Computed values

formula & system & method & remark & largest eigenvalue of the on-site force-constant matrix (all other atoms held fixed) [eV/Å²] & middle eigenvalue of the on-site force-constant matrix with all other atoms held fixed [eV/Å²] & smallest eigenvalue of the on-site force-constant matrix with all other atoms held fixed [eV/Å²] & EZP(H) − EZP(D) in the harmonic approximation [meV] \\
\hline
baddeleyite (ZrO2) & H-Sr pair (H_i–Sr_Zr), charge -1, C1 symmetry, atom: the defect's H, with 1 O and 2 Zr as neighbours & DFT-r2SCAN & the structure may be metastable in r2SCAN & 41.4 & 4.36 & 1.07 & 88 \\